- Ir(CH2CHCH2)(CO)3* → Ir(CH2CCH2)(CO)3* + H* on Ir(111): harmonic transition-state theory on rev-vdW-DF2 (remark: this method missed its lab check on barriers; the barrier may be far too high, as the path may not begin at the reactant's lowest pose; it probably has a faster way to split) log10 of the backward rate constant in s⁻¹ (300 °C, per site at unit coverages) 6.0, log10 of the reaction probability per collision from the gas (300 °C) 0.0
- gaseous Mo(O)Me⁻, triplet, anion of: methyloxomolybdenum: ωB97M-V//ωB97X-D3(BJ) (remark: the singlet is spin-contaminated, so the true gap is probably about twice this; a ground state's spin is unsure) electronic energy of the singlet relative to the triplet 0.33 eV
- Ni adatom on Ni/Si-terminated fluorite NiSi2(110), ideal, unreconstructed surface: r²SCAN + transition-state theory with r²SCAN vibrations (remark: this method missed its lab check on pure metals' adatoms; a lower path may exist; this ideal face wouldn't be stable in equilibrium) log10 of the defect's own diffusion coefficient in cm²/s at 300 °C (across [-110]) -15.1
- Zr9Pt11 (space group I4/m): r2SCAN lattice constant a 10.432 Å, lattice constant c 6.814 Å [experiment: a = 10.297, c = 6.888 Å]
- amorphous mixed oxide of indium, gallium and zinc in the atomic proportions 1:3:2, O atom (neighbours Zn at 1.96 Å (which has 4 O), Ga at 1.98 Å (6 O), In at 2.19 Å (5 O), Zn at 2.28 Å (5 O)), defect-free, melt-quenched sample 1, broadened by 1 eV, energy scale aligned to the experimental peak of ZnO: r²SCAN with a full core hole (remark: such values missed their lab check; a learned potential made the glass) onset of the O K-edge absorption (where the cross-section reaches 0.25 Mb) 531.98 eV, centroid of the O K-edge absorption (over 528 to 548 eV) 538.48 eV, peak energy of the O K-edge absorption (1st of 3 peaks) 534.7 eV, peak energy of the O K-edge absorption (2nd of 3 peaks) 537.8 eV, peak energy of the O K-edge absorption (3rd of 3 peaks) 539.9 eV
- CH3 adsorbed on Al3Sc(111) exposing both Al and Sc atoms: detailed balance with unit sticking on r²SCAN+rVV10//rev-vdW-DF2 (remark: the same calculation in rev-vdW-DF2 missed its lab check on binding energies) log10 of the desorption rate constant in s⁻¹ (200 °C) -4.6, log10 of the desorption rate constant in s⁻¹ (300 °C) -1.0, log10 of the desorption rate constant in s⁻¹ (400 °C) 1.6
- a-In-Ga-Zn-O (In:Ga:Zn = 3:1:2) containing an O_i defect, peroxo site, q = 0 geometry: d(O–Ga) = 1.89 Å, d(O–In) = 2.25 Å, d(O′–In) = 2.29 and 2.31 Å: r2SCAN (remark: a learned potential made the glass; not checked against measurements, and a related check on crystals missed; a single hole may be bound too weakly; one site in one model; a lower form of another sort isn't counted) transition level below conduction band (0/-1) -0.16 eV, transition level above valence band (0/-1) 1.24 eV
- Zn interstitial defect in hydrogenated amorphous silicon nitride with excess Si (SiN:H, 13 at.% H), charge state q = +2, electron chemical potential at midgap, average over the cells' most stable sites: HSE06 on r²SCAN geometries (remark: not checked against measurements; the glass is a bond-switching model; the glass settled further in some cells) solution energy (against a free Zn atom) 1.46 eV
- substrate-free HfO2 film with a thickness of 8 cation layers, cut parallel to the (101) plane of the polar Pca21 crystal, polar axis [001], 36 Å² surface cell with 1 × (N substituted for O on the P+ surface, H⁺ adsorbed on the P− surface): r²SCAN+rVV10 (remark: not checked against measurements) mean bond length in cation layer 7 (counted from the polarization's positive face) 2.123 Å, mean bond length in cation layer 8 (counted from the polarization's positive face) 2.065 Å
- Si0.5Ge0.5(100)-(2×1) surface, each dimer atom capped by one H, etch step (*Ge)2(*GeH)SiH + HCl(g) → (*Ge)2SiHCl + *GeH2 (HCl breaking the Si-Ge dimer bond), bonded neighbors of one Si in the initial state: H (1.49 Å), Ge (2.38 Å), Ge (2.39 Å), Ge (2.44 Å), lateral cell area 1.22 nm²: r²SCAN+rVV10 (remark: this method missed its lab check on barriers; one random arrangement of the alloy) activation barrier (from the adsorbed state) 1.32 eV, transition-state energy (relative to the separated reactants) 1.17 eV, reverse barrier 2.03 eV, overall barrier (largest rise from any state to a later one) 1.32 eV
- Al (space group Fm-3m), Nb on Al's site at the top of the slip by 1/6[11-2] on (111): r2SCAN (remark: not checked against measurements; the reference site may not be converged) segregation energy (on the site nearest the fault plane, negative if bound) -0.065 eV, change in the fault energy per 1% of sites (estimated for a dilute random solution) -3.0 mJ/m²
- aqueous Si–N bond cleavage in Si(NH2)F2-N(SiH3)2 (Si3N4 cluster model) by H2O with the assistance of H3PO4, 1 M etchant, 3 more waters treated explicitly, associative channel: PBE0-D3(BJ)/SMD//B3LYP-D4 (remark: this method missed its lab check; in ωB97M-V/SMD it lies below a neighboring minimum, so is no barrier from that side) Gibbs energy of the first transition state relative to the separated reactants (Si-O forms, 25 °C) 34.7 kJ/mol, Gibbs energy of the second transition state relative to the separated reactants (H transfer, 25 °C) 4.6 kJ/mol